Calculated properties

pyrite FeS2 (Pa-3) by r2SCAN+D4 => computed band gap 0.9 eV
cesium hydroxide (Cmc21, No. 36) by hybrid DFT (HSE06) => computed band gap 5.2 eV
Gd(NO3)(OH)2 (P21, No. 4), structure relaxed with r2SCAN+rVV10 by CAM-B3LYP => computed band gap 8.9 eV
hexagonal lanthanum oxysulfide by rev-vdW-DF2 => computed band gap 3.0 eV